Computed values

Q: What does r2SCAN give for a Sb_{Al} center in aluminium (space group #225)?
A: The magnetic moment of Sb is 0 μB, the relaxation volume is 12.4 Å³ and the shortest Sb-Al distance is 2.92 Å.

Q: What does r2SCAN give for a Sb_{Zr} center in zirconium (space group #194)?
A: The magnetic moment of Sb is 0 μB, the relaxation volume is -5.3 Å³ and the shortest Sb-Zr distance is 3.16 Å.